Calculated properties

- Ca1 Ga2 (10-10) in P6$_{3}$/mmc, #194, a half layer of Ca termination above Ga: r2SCAN scalar surface stress ½ Tr f (positive if tensile) 1.9 N/m
- Ca1 F6 Sn2 (001) in P-1, #2, F termination above Sn: r2SCAN+rVV10 scalar surface stress ½ Tr f (positive if tensile) 0.1 N/m
- LaB2C2 in P4/mbm, (101) surface, ending in half a plane of La over BC: r2SCAN scalar surface stress ½ Tr f (positive if tensile) 0.8 N/m
- La1 O6 Pt1 Sr2 (010) in P2$_{1}$/c, #14, O termination above O and Sr: r2SCAN scalar surface stress ½ Tr f (positive if tensile) 0.0 N/m
- Ag3 Au1 Y4 (104) in P4/mmm, #123, Ag3 Au1 Y4 termination above Ag3 Au1 Y4: r2SCAN scalar surface stress ½ Tr f (positive if tensile) 1.0 N/m
- Ag3 Cs1 Se2 (010) in C2/m, #12, Ag3 Cs1 Se2 termination above Ag3 Cs1 Se2: r2SCAN+rVV10 scalar surface stress ½ Tr f (positive if tensile) 0.1 N/m
- Eu1 Tl3 (110) in Pm-3m, #221, a half layer of Tl termination above EuTl: r2SCAN scalar surface stress ½ Tr f (positive if tensile) 0.5 N/m
- Cs1 Cu1 S4 (001) in P2$_{1}$2$_{1}$2$_{1}$, #19, Cs termination above S: r2SCAN+rVV10 scalar surface stress ½ Tr f (positive if tensile) 0.1 N/m